First-principles data

crystal	case	theory	remark	result
oxygen vacancy (V_O) in amorphous indium gallium oxide with In:Ga = 3:1	simulation cell of 180 atoms, sample ID 4, Fermi level at the conduction band bottom, energies vs. ½O2	HISS	a learned potential made the glass; not checked against measurements	formation energy at the most stable site (charge +2) 1.96 eV
H_i defect in amorphous In-Al-Zn oxide, cation ratio In:Al:Zn = 3:1:2	simulation cell of 154 atoms, sample ID 6, Fermi level at the conduction band bottom, energies vs. ½H2	hybrid DFT (HSE06)	a learned potential made the glass; not checked against measurements	formation energy at the most stable site (charge +1) -0.95 eV; formation energy at the most stable site (charge -1, counting only the hydride at -1) 0.71 eV